Computed values

SbSe2 in C2/m, carriers: holes, level: amset, length: 16, thickness: 5, oxide: 1, gates: 2, supply: 0.7, off: -8; DEVSIM, from AMSET on r²SCAN's bands; on-state drain current per unit width of the p-channel device: 2 μA/μm